Calculated properties

Crystal, Space group, Functional, Formation energy [eV per atom]
rhombohedral IrCu, R-3m, r2SCAN, 0.09
La2NiSi, Amm2, r2SCAN, -0.57